DFT results

| Crystal | Space group | Case | Functional | Enthalpy relative to the fcc phase [meV per atom] |
|---|---|---|---|---|
| xenon | Im$\bar{3}$m | at 4 gigapascals | PET-OMat-S+D3(BJ) (machine-learned potential) | -0.42 |